Calculated properties

- YBi5Sc2O12 (P1): DFT-HSE06 onset of the high-absorption region (α ≥ 10/μm) 4.082 eV, reflectivity at 589 nm 16.13 %, refractive index at 589 nm 2.342, extinction coefficient κ (λ = 589 nm) 0.000, refractive index at 193 nm 2.526, extinction coefficient κ (λ = 193 nm) 1.502